DFT results

Q: What does r2SCAN on HSE06 geometries give for Co on Ga's site in zinc-blende GaAs in F-43m (charge -1, spin 3/2, about Td symmetry, nucleus: As with 4 Ga at 2.45 to 2.46 Å, 6.18 Å from the atom with the most spin, mean of 12 alike)?
A: The ⁷⁵As nuclear quadrupole coupling constant is -6.50 MHz and the integrated spin magnetization in the atom's Voronoi volume is 0.011 electrons.